When a (112̄0)-oriented surface of PdNi (space group P3m1) (6.6 Å film) is calculated with DFT (PBEsol), the workfunction is 4.71 eV.